Computed values

When a native silicon interstitial in tetragonal LaSi2 in I4_1/amd, #141 is calculated with DFT (r2SCAN) (remark: not checked against measurements; a lower path may exist), the pressure derivative of the migration enthalpy, ∂Hm/∂p, for jumps within the basal plane is 10.8 Å^3, the Vineyard attempt frequency in the basal plane is 8.4 THz and the absolute value of the imaginary vibrational frequency at the transition state for diffusion within the basal plane is 1.3 THz.